Calculated properties

Within DD-PBE0, Pb4CdSe5 (I4/mmm, No. 139) (+2% biaxial (110) strain at constant perpendicular cell length) is found to have a computed energy gap of 0.7 eV.
Within r2SCAN, CO2 (Pbcn, No. 60) (at 1.5 gigapascals) is found to have an electron band mass of 0.71 m_0.
Within rVV10, C30H18 (P2_1/c, No. 14) (at 2 gigapascals) (remark: doubtful) is found to have a mh* (harmonic average over directions) of 1.042 m_0.
GeBi2Te4 (R-3m, No. 166) (R-3m site ordering, fraction of unlike pairs = 20%) was studied in PET-MAD-S 1.6 (machine-learned potential) (remark: doubtful: it includes the strain energy of another functional's geometry), where its energy relative to the R-3m ordering with 40% unlike pairs equals 16.63 meV/atom.
Within PBEsol, CaCu2SiSSe3 (Cm, No. 8) is found to have an arithmetic mean of the Voigt and Reuss shear moduli of 14.41 GPa, an isotropic Young's modulus in the Voigt–Reuss–Hill (VRH) scheme of 40.05 GPa, a Poisson's ratio (Hill) of 0.389, a polycrystalline longitudinal elastic wave velocity vl of 4.218 km s⁻¹ and a S-wave velocity of the polycrystalline material of 1.796 km s⁻¹.
Within PBEsol, Ta7Ni (I4/mmm) (at 3 GPa) is found to have a V/N of 17 Å³ per atom.
Sc4IrCoAu2 (R-3m) was studied in r2SCAN (remark: doubtful: it includes the strain energy of another functional's geometry), where its formation energy per atom equals -0.8 eV/atom.
TiSrO3 (R3m, No. 160) was studied in GW (G₀W₀@PBE), where its computed energy gap equals 3.5 eV. In experiments on TiSrO3 (perovskite), the band gap is 3.2 eV (indirect, approximate).
Within LDA, TiCuBaH6 (F-43m, No. 216) (under uniaxial strain of +1% in the [111] direction) (remark: doubtful: the cells may differ in a second way, such as a distortion that only some of them made, so their differences needn't come from the stated change) is found to have a magnetic moment per atom of 0.1 μB per atom.
Li2SrSiTe4 (I222, No. 23) was studied in SOGGA, where its computed energy gap equals 0.4 eV.
Within r2SCAN, HgCd2Se3 (P3m1, No. 156) is found to have a computed minimum vertical band gap of 0.281 eV.
ZnSiO3 (R32, No. 155) (-0.5% isotropic strain within the (0001) plane) was studied in PBEsol, where its static dielectric constant equals 17.